r²SCAN run on CdGeAsP (001) (I2_12_12_1, orthorhombic), top layer a half-occupied layer of As, then CdGe, from the bulk band edges finished: ionization energy = 5.21 eV
HSE run on AgVTeO5 (010) (P2_1/c, monoclinic), top layer Ag (out of AgO), then O (out of AgO), O, V, O, Te, O and O, from the bulk band edges finished: ionization energy = 7.18 eV
r2SCAN+rVV10 run on CuAu-ordered Ga2SbAs (P-4m2), (001) surface, ending in half a plane of Ga over Sb, from the bulk band edges finished: ionization energy = 4.44 eV
HSE run on gallium vanadate (GaVO4) (I-4, tetragonal), (112)-oriented surface, top layer O, then 2 O, from the bulk band edges finished: ionization energy = 9.77 eV